{"compound": "monoclinic HfO2", "space_group": "P21/c", "system": "scandium–copper complex (Sc_Hf–Cu_i), charge -1, spin 1/2, about C1 symmetry, nucleus: Sc with 7 O at 2.11 to 2.31 Å and 1 Cu at 2.58 Å, part of the defect, 2.58 Å from the atom with the most spin", "method": "HSE", "remark": "this charge is never the stable one", "net spin on the atom (in its Voronoi cell) [electrons]": 0.005, "net d spin on the atom (in its PAW sphere) [electrons]": 0.005}
{"compound": "4H-SiC", "system": "iridium incorporated on the silicon sublattice (IrSi), 4H polytype, charge 0, spin 1/2, on the hexagonal site of Si, about Cs symmetry, nucleus: Si with 4 C at 1.86 to 1.88 Å, 3.11 Å from the atom with the most spin, mean of 2 alike", "method": "DD-PBE0 on HSE06 geometries", "net spin on the atom (in its Voronoi cell) [electrons]": 0.032}